Computed values

Within PBE0-D3(BJ)//ωB97X-D3(BJ), the gas-phase dissociative electron attachment e⁻ + ZnMe(GeH3) → Zn(GeH3)⁻ + CH3 (remark: not checked against measurements) is found to have a thermochemical threshold at 0 K of 1.44 eV.

Within harmonic transition-state theory on rev-vdW-DF2, CH3CHO* -> CH3CO* + H* on δ-Ni2Si(100) with Ni termination, in the b < a < c setting (remark: this method missed its lab check on barriers) is found to have a log₁₀ of the forward rate constant kf (s⁻¹) at 200 °C of 11.8, a log₁₀ of the forward rate constant kf (s⁻¹) at 300 °C of 11.9, a log₁₀ of the forward rate constant kf (s⁻¹) at 400 °C of 11.9, a log₁₀(k_−1/s⁻¹), reverse step, per site with θ = 1 for each reacting adsorbate, T = 300 °C of 9.3 and a log10 of the reactive sticking probability at 300 °C of 0.0.

AlClI2 adsorbed on Al-terminated θ-CuAl2(001) was studied in r²SCAN+rVV10//rev-vdW-DF2 (remark: the same calculation in rev-vdW-DF2 missed its lab check on binding energies), where its G_ads (harmonic), 10 Pa, 200 °C equals -0.73 eV, its G_ads (harmonic), 10 Pa, 300 °C equals -0.47 eV and its G_ads (harmonic), 10 Pa, 400 °C equals -0.21 eV.

the gas-phase reaction AlMe2(OiPr) + HF → AlMeF(OiPr) + CH4 was studied in PBE0-D3(BJ), where its magnitude of the imaginary frequency at the transition state equals 392 cm-1, its length of the F-H bond being cleaved at the first-order saddle point equals 1.030 Å, its length of the Al-C bond being cleaved at the first-order saddle point equals 2.058 Å, its dTS(C-H), forming bond equals 1.634 Å and its dTS(Al-F), forming bond equals 1.985 Å.